Simulation summary

crystal	symmetry	method	formation energy per atom [eV per atom]
monoclinic Ca2NdNbO6	P21/c	DFT (r2SCAN)	-3.29
hexagonal Ba3Ti3O6(BO3)2	P-62m	DFT (r2SCAN)	-3.22
pseudobrookite CoTi2O5	-	r2SCAN+U+rVV10	-2.80
Ca2TiO4	Pbam	DFT (r2SCAN)	-3.34
monoclinic YMoN2	P2/c	DFT (r2SCAN)	-1.14
CrB-type YGe	Cmcm	DFT (r2SCAN)	-0.98
trigonal In2GeSiSe6	P31m	r2SCAN+rVV10	-0.57
NaPr2NbO6	P21/c	DFT (r2SCAN)	-3.23
scheelite-type LuCrO4	-	r2SCAN+U	-2.74
rhombohedral HgGa4Sb4Te	R3m	r2SCAN+rVV10	-0.19
tetragonal HfTaSe	P4/nmm	r2SCAN+rVV10	-0.87
tetragonal Ca2Nb8O11	I4/mmm	DFT (r2SCAN)	-2.46
rhombohedral KCd2Zn2P3	R-3m	DFT (r2SCAN)	-0.30
orthorhombic V2IrB2	Pnnm	DFT (PBEsol)	-0.74
Zn15SnTa8N24	P1	HSEsol	-0.58
triclinic Ta8Nb3W2	P-1	DFT (r2SCAN)	-0.04
trigonal Li2SrSe2	P-3m1	r2SCAN+rVV10	-1.79
monoclinic BaB2S4	Cc	r2SCAN+rVV10	-1.17
tetragonal Hg4CdGa2Te8	I-4m2	r2SCAN+rVV10	-0.29
triclinic CuNi2O4	P-1	DFT (r2SCAN)	-0.93
orthorhombic TaRhSi	Pnma	DFT (r2SCAN)	-0.89
hexagonal Zr3AsTe3	P63/m	DFT (r2SCAN)	-1.15
cubic Ti8BN7	Fm-3m	DFT (r2SCAN)	-1.78
monoclinic BaBiBS4	C2/m	DFT (r2SCAN)	-1.11